First-principles data

| Formula | Symmetry | Case | Theory | Remark | Workfunction [eV] | expt. |
|---|---|---|---|---|---|---|
| Ni2AgSn | Fm-3m | (110) surface, 6.5 Å film | BLYP | - | 4.14 | - |
| NiTeSe | P3m1 | (11-20) surface, 7.4 Å film | GGA-PBEsol | - | 4.81 | - |
| NbAl(010) | Cmmm, No. 65 | 19.3 Å film | r2SCAN+rVV10 | - | 4.22 | - |
| Pb2Sn2S3Se3 | C2/m | sheet, 1 layer | PBE+D3(BJ) | - | 5.55 | - |
| TaSiC2(11-20) | R3m, No. 160 | 9.6 Å film | optB88-vdW | - | 4.30 | - |
| CsCl-type RuZr(110) | - | 9.1 Å film | GGA-PBE | - | 3.82 | - |
| pyrite platinum diphosphide(001) | - | 8.5 Å film | RPBE | - | 5.11 | - |
| IrCoNiSi6 | P3m1 | (11-20) surface, 3.9 Å film | GGA-PBEsol | - | 4.79 | - |
| YCl | - | I substituting for Cl in a sheet, 1 in 18 | AM05 | doubtful | 4.62 | - |
| TiTaCN(11-20) | R3m, No. 160 | 6.1 Å film | GGA-PBEsol | - | 3.93 | - |
| Re | P63/mmc | (0001) surface, 11.2 Å film | WC | - | 5.17 | Re (hcp, P63/mmc): work function = 5.5 eV ((0001) face, highest reported value) |
| PtAu2Cu9(0001) | P-3m1, No. 164 | 6.4 Å film | GGA-PBEsol | - | 5.08 | - |
| PtNiAl3 | - | film with its surfaces parallel to the (11-20) planes, about 8 Å thick | GGA-PBE | - | 4.68 | - |
| niobium dioxide(100) | C2/m, No. 12 | 6.2 Å film | DFT-LDA | - | 3.11 | - |
| NiCoPtAl3 | P4mm | (110) surface, 4.1 Å film | GGA-PBE | - | 4.81 | - |
| double hexagonal close-packed lanthanum(0001) | - | 21.2 Å film | AM05 | - | 2.31 | La (P63/mmc): work function = 3.3 eV (value at 0 K) |